First-principles data

the first transition state in the aqueous cleavage of the Si-O bond of Si(OH)3-OB(OH)3⁻ (a cluster model of borosilicate glass) by HF with HCl (3 further explicit waters, etchant at 1 mol/L, its parts already together, associative path; at this point: Si-F forms) was studied in B3LYP-D4/C-PCM, where its silicon–oxygen separation along the bond to the leaving group equals 1.632 Å, its magnitude of the imaginary wavenumber equals 174 1/cm, its Si-F distance (forming bond) equals 2.113 Å and its attack angle relative to the bond to the leaving group equals 87 °.
Within rev-vdW-DF2, the elementary step CH3CH2OH(ad) → CH3CHOH(ad) + H(ad) on acac-modified Rh(111) (ligand density 1.9 nm⁻²) (1.57 nm² cell, acac: acetylacetonate) (remark: this method missed its lab check on clean surfaces' barriers; the clean surface's cell may differ in width) is found to have a ΔEa,app (covered − clean), with gas-phase reference states of -0.01 eV.